Simulation summary

r2SCAN+rVV10 run on α-cristobalite-type SiO2(101) with a surface NH2 concentration of 4.9 × 10¹⁸ m⁻², Si atom (in Cl5Si2; bonded to 3 Cl and Si) of the adsorbed product of the step N-H* + Si2Cl6 → N-Si(SiCl3)Cl2* + HCl (SiCl3 = trichlorosilyl), coverage 0.61 per nm² (remark: one of several forms of this termination; the surface is metastable, as it has a lower form; the product may have lower forms) finished: shortest bond length Si-Cl = 2.04 Å, longest bond length Si-Cl = 2.05 Å, bond length Si-Si = 2.35 Å, height above the adsorbate-free surface's top heavy atom = 2.1 Å